DFT results

formula & space group & system & method & remark & result \\
\hline
Fe1 Ru2 Ta1 & P4/mmm & - & PBEsol+DMFT & - & largest paramagnetic-state d-shell local moment at long times 1.331 μ_B; largest instantaneous d-electron local moment 2.129 μ_B; quasiparticle mass renormalisation 2.245 \\
Ca1 Ir1 La1 Zn1 & Amm2 & - & HSE06 & - & bulk elastic modulus 57 GPa \\
Hg1 Mg2 Te4 Zn1 & Pmm2 & +1.6% biaxial strain in (100), no Poisson relaxation & r2SCAN+D3(BJ) & without LO-TO splitting & ω$_{max}$(Γ) 258 1/cm \\
GaAl3BP5 & R3m & - & r2SCAN & without LO-TO splitting & ω$_{max}$(Γ) 725 1/cm \\
MgTiN2 & R-3m & - & PET-OMAD-S+D3(BJ) (machine-learned potential) & - & V/N 9.4 Å^3/atom \\
WRh2Cu & I4/mmm & - & BLYP & - & E$_{form}$ -0.15 eV/atom \\
N1 P1 Sc2 & P4/mmm & - & MS-PBEl & - & DOS within ~0.2 eV of E$_{F}$ 0.062 states/eV per atom \\
Au2Cu2SnSb & I4mm & - & r2SCAN & - & V/N 18.4 Å^3/atom \\
Al3 As2 In1 P2 & Cm & - & PET-OMAD-S (machine-learned potential) & - & E$_{form}$ -0.41 eV/atom \\
Cl4 K1 O2 Rb1 Ru1 & I$\bar{4}$m2 & - & PBEsol & doubtful: the cell and its end members may not have kept one structure & E$_{mix}$ (ref. Rb$_{2}$RuO$_{2}$Cl$_{4}$ and K$_{2}$RuO$_{2}$Cl$_{4}$, both I4/mmm) 2.167 meV/atom \\
Al1 Cd1 In1 Se3 Te1 & P1 & uniaxial ε_[100] = +3.6%, ε$_{⊥}$ = 0 & PBEsol & doubtful & relative permittivity ε$_{r}$ (electronic contribution, averaged over directions) 7.679; orientationally averaged refractive index in the long-wavelength limit 2.771 \\
Ga1 Pt1 Rh2 & P4/mmm & same cell size and shape as Rh$_{2}$PtSn & PBEsol & - & DOS within ~0.2 eV of E$_{F}$ 0.977 states/eV per atom; mean Fermi speed 3.521 10⁵ m/s; directionally averaged bare plasma frequency 5.194 eV; Drude ħω_p (ab-plane component) 4.989 eV; ω$_{p}$ ∥ c 5.581 eV; direction-averaged resistivity scaling figure of merit (ρ$_{0λ}$) 8.215 10⁻¹⁶ Ω m² \\